Calculated properties

compound, space group, functional, remark, mixing energy relative to Cd2Zn3S2Se3 and Cd2Zn3Te2Se3 in the R3m structure [meV/atom]
Cd4Zn6Te3SSe6, Pm, PBEsol, -, 11.63
Cd2SSe3TeZn3, "Pm, no. 6", HSE06, doubtful: it includes the strain energy of another functional's geometry, 3.420